wurtzite GaN (space group P63mc), interstitial Pt, net spin 0 μB at charge +2 and 1 μB at charge +1; HSE06 + one-dimensional multiphonon theory (remark: such values missed their lab check badly, and real capture can be far faster); direct nonradiative multiphonon hole capture cross section at T = 300 K, initial charge state +1 8.3e-18 cm²; direct nonradiative multiphonon hole capture cross section at T = 150 K, initial charge state +1 6.7e-19 cm²; direct nonradiative multiphonon hole capture cross section at T = 450 K, initial charge state +1 2.3e-17 cm²; nonradiative hole capture coefficient at 300 K, direct multiphonon emission, for a centre initially in charge state +1 8.3e-11 cm³/s; apparent activation energy E$_σ$ for hole capture at charge +1, from the cross-section near 300 K 0.08 eV
IGZO (space group P2/m, no. 10), vacancy–lithium defect pair (V$_{\mathrm{O}}$–Li$_{\mathrm{Zn}}$), no cation disorder, O site with first shell of 3 In + 1 Zn at mean distance 2.12 Å, net spin moment 1 μB in charge state 0 and 0 μB in charge state -1; HSE06 + one-dimensional multiphonon theory (remark: one charge is never the lowest (negative U); such values missed their lab check badly, and real capture can be far faster); electron-capture cross section of the 0 charge state at 300 K, direct multiphonon process 1.2e-15 cm²; electron-capture cross section of the 0 charge state at 150 K, direct multiphonon process 5.9e-17 cm²; electron-capture cross section of the 0 charge state at 450 K, direct multiphonon process 4.2e-15 cm²; nonradiative electron capture coefficient at 300 K, direct multiphonon emission, for a center initially in charge state 0 2.9e-08 cm³/s; apparent activation energy for thermally activated electron capture, from σ$_n$(T) near 300 K, capture at charge 0 0.09 eV
4H-silicon carbide, tungsten incorporated on the silicon sublattice (W$_{\mathrm{Si}}$), at the k site of Si, total magnetic moment 1 μ_B for q = +1 and 2 μ_B for q = 0; HSE06 + one-dimensional multiphonon theory (remark: other routes probably dominate; such values missed their lab check badly, and real capture can be far faster); electron-capture cross section of the +1 charge state at 300 K, direct multiphonon process 3.8e-20 cm²; electron-capture cross section of the +1 charge state at 150 K, direct multiphonon process 4.1e-20 cm²; electron-capture cross section of the +1 charge state at 450 K, direct multiphonon process 6.3e-20 cm²; nonradiative electron capture coefficient at 300 K, direct multiphonon emission, for a center initially in charge state +1 7.4e-13 cm³/s; apparent activation energy for thermally activated electron capture, from σ$_n$(T) near 300 K, capture at charge +1 0.02 eV
beta-silicon nitride, germanium incorporated on the nitrogen sublattice (Ge$_{\mathrm{N}}$), at the N site with 3 Si neighbors (average distance 1.74 Å), spin moment 1 μB in the -2 charge state and 0 μB in the -3 charge state; r2SCAN + one-dimensional multiphonon theory with HSE06 coupling (remark: it has rearranged away from the named sites; one charge is never the lowest (negative U); from an extrapolated curve; other routes probably dominate; such values missed their lab check badly, and real capture can be far faster); direct nonradiative multiphonon hole capture cross section at T = 300 K, initial charge state -3 2.5e-23 cm²
monoclinic hafnium oxide (space group P2$_1$/c, no. 14), titanium interstitial (Ti$_{\mathrm{i}}$), μ$_{tot}$(q = +2) = 0 μB, μ$_{tot}$(q = +1) = 1 μB; r2SCAN + one-dimensional multiphonon theory with HSE06 coupling (remark: the spin is unsure; a lower electronic state was found; from an extrapolated curve; other routes probably dominate; depends on where the coupling is taken; such values missed their lab check badly, and real capture can be far faster); electron-capture cross section of the +2 charge state at 300 K, direct multiphonon process 3.6e-18 cm²
monoclinic ZrO2 (space group P21/c), vacancy of O, on the O site with 4 Zr neighbours at a mean 2.21 Å, net spin 1 μB at charge +1 and 0 μB at charge 0, in a metastable form at charge +1; r2SCAN + one-dimensional multiphonon theory with HSE06 coupling (remark: other routes probably dominate; near or past the s-wave limit, so it only shows fast capture; such values missed their lab check badly, and real capture can be far faster); electron-capture cross section of the +1 charge state at 300 K, direct multiphonon process 2.6e-14 cm²
diamond cubic silicon, substitutional bismuth dopant (Bi$_{\mathrm{Si}}$), μ$_{tot}$(q = +1) = 0 μB, μ$_{tot}$(q = 0) = 1 μB; DD-r2SCAN + one-dimensional multiphonon theory with HSE06 coupling (remark: depends on the cell's size; from an extrapolated curve; such values missed their lab check badly, and real capture can be far faster); electron-capture cross section of the +1 charge state at 300 K, direct multiphonon process 1.6e-14 cm²
diamond-cubic Ge (space group Fd-3m), Ag on Ge's site, net spin 1 μB at charge -2 and 0 μB at charge -3; r2SCAN + one-dimensional multiphonon theory with HSE06 coupling (remark: one charge would lose its carrier to a band; the carrier changes its orbital on the way; from an extrapolated curve; such values missed their lab check badly, and real capture can be far faster); electron-capture cross section of the -2 charge state at 300 K, direct multiphonon process 3.3e-24 cm²